InAl3BSb5 in R3m by PET-MAD-S 1.6 (machine-learned potential) → frequency of the lowest Γ-point optical mode (negative values denote imaginary frequencies) 29.23 cm^-1
BaAgCuPb2 in P4/nmm, No. 129 by HSE → frequency of the lowest Γ-point optical mode (negative values denote imaginary frequencies) 20.74 cm^-1
La2Mn17 in R-3m, No. 166 by PET-OMat-S (machine-learned potential) → frequency of the lowest Γ-point optical mode (negative values denote imaginary frequencies) 87.31 cm^-1
delafossite copper indium oxide, -1% [1-100] uniaxial strain by SevenNet-l3i5+D3(BJ) (machine-learned potential) → frequency of the lowest Γ-point optical mode (negative values denote imaginary frequencies) 120.0 cm^-1
lutetium niobate in I4_1/amd, No. 141 by GGA-PBEsol → frequency of the lowest Γ-point optical mode (negative values denote imaginary frequencies) 73.85 cm^-1, photon energy at which the absorption coefficient reaches 10 μm⁻¹ 4.861 eV, R at 589 nm 14.69 %, index of refraction at 589 nm 2.243, optical extinction coefficient at a wavelength of 589 nm 0.000, index of refraction at 193 nm 2.407
Hf2CoAl3 in Cmmm, No. 65 by MACE-MPA-0 (machine-learned potential) → frequency of the lowest Γ-point optical mode (negative values denote imaginary frequencies) 76.82 cm^-1
MgCu4P2 in R-3m, No. 166 by SevenNet-0 (machine-learned potential) → frequency of the lowest Γ-point optical mode (negative values denote imaginary frequencies) 65.94 cm^-1
Au2CdSiS3Se in Cm, No. 8 by PET-OMat-S (machine-learned potential) (remark: doubtful: it relaxed to a cell whose proportions differ from the given one's by over 8%) → frequency of the lowest Γ-point optical mode (negative values denote imaginary frequencies) 35.78 cm^-1